DFT results

## tetragonal Co2Ni5Pt (P4/mmm)
PET-OMat-S (machine-learned potential) results
lowest optical-branch frequency at the BZ center (negative for an imaginary mode): 118.0 cm-1

## BCT-zinc oxide, -2.25% [100] uniaxial strain
PBEsol results
lowest optical-branch frequency at the BZ center (negative for an imaginary mode): 42.12 cm-1

## cubic P2Te3Y4 (P-43m)
PET-MAD-S 1.6 (machine-learned potential) results
lowest optical-branch frequency at the BZ center (negative for an imaginary mode): -32.51 cm-1

## tetragonal N8Si5Zr (I-4)
GFN1-xTB (tight binding) results
lowest optical-branch frequency at the BZ center (negative for an imaginary mode): 108.7 cm-1

## zinc-blende CdSe (F-43m), -1% biaxial strain in the (001) plane
PBEsol results
lowest optical-branch frequency at the BZ center (negative for an imaginary mode): 167.6 cm-1

## orthorhombic BeCGeTe (I212121)
PET-MAD-S 1.6 (machine-learned potential) results
lowest optical-branch frequency at the BZ center (negative for an imaginary mode): 108.2 cm-1

## wurtzite gallium antimonide (P63mc)
WC results
lowest optical-branch frequency at the BZ center (negative for an imaginary mode): 34.88 cm-1

## AlB5As6 (P-62m)
rVV10 results
lowest optical-branch frequency at the BZ center (negative for an imaginary mode): -134.9 cm-1

## cubic AgI6LuNa2 (Fm-3m)
PBEsol results
lowest optical-branch frequency at the BZ center (negative for an imaginary mode): -71.78 cm-1

## orthorhombic Mg5O6Zn (Cmmm), at 2.5 GPa
PBEsol results
lowest optical-branch frequency at the BZ center (negative for an imaginary mode): 173.2 cm-1
one-third of the trace of the high-frequency dielectric tensor: 3.478
direction-averaged n(0): 1.865

## monoclinic AsPb2S6Ta (C2/m)
SevenNet-l3i5 (machine-learned potential) results
lowest optical-branch frequency at the BZ center (negative for an imaginary mode): -123.9 cm-1

## Ga3PNSb (Imm2)
PET-OMat-S (machine-learned potential) results
lowest optical-branch frequency at the BZ center (negative for an imaginary mode): 66.20 cm-1

## orthorhombic IrO4Rh (Cmmm), at 12 GPa
PBEsol results
lowest optical-branch frequency at the BZ center (negative for an imaginary mode): 127.2 cm-1

## cubic AuPt3 (Pm-3m)
WC results
lowest optical-branch frequency at the BZ center (negative for an imaginary mode): 124.5 cm-1

## monoclinic HgS3TeZn3 (Cm)
MACE-MPA-0 (machine-learned potential) results
lowest optical-branch frequency at the BZ center (negative for an imaginary mode): 29.79 cm-1

## monoclinic Ge3PbSe2Te2 (C2/m)
MACE-MPA-0 (machine-learned potential) results
lowest optical-branch frequency at the BZ center (negative for an imaginary mode): -72.58 cm-1